Simulation summary

r2SCAN+rVV10 predicts that CoFeS2 (No. 39) (at 600 K) has a lattice thermal conductivity within one 100 nm grain (a) of 3.8 W/(m K), a lattice thermal conductivity within one 100 nm grain (b) of 4.1 W/(m K) and a lattice thermal conductivity within one 100 nm grain (c) of 0.72 W/(m K). r2SCAN+rVV10 predicts that TlHoS2 (No. 166) (at 300 K) has a lattice thermal conductivity within one 100 nm grain (a) of 2.0 W/(m K), a lattice thermal conductivity within one 100 nm grain (b) of 2.0 W/(m K) and a lattice thermal conductivity within one 100 nm grain (c) of 0.89 W/(m K).